First-principles data

At the rev-vdW-DF2 level, the band of the Si-O stretch of OH bonded to Si (mixed with the bend of OH bonded to Si; motion of the slab's own bonds; the 2nd highest in wavenumber of 3 such; one mode per cell) at the reacting site after the step O-HfBr3* + H → O-HfBr2* + HBr (earlier: HfBr4 binds at O-H and loses Br as HBr) on SiO2(101) (α-cristobalite, 4.9 single silanols/nm²) (1.6 nm² surface cell) (remark: such values missed their lab check in r2SCAN+rVV10; the product may have lower forms) shows a harmonic wavenumber of 896 cm-1.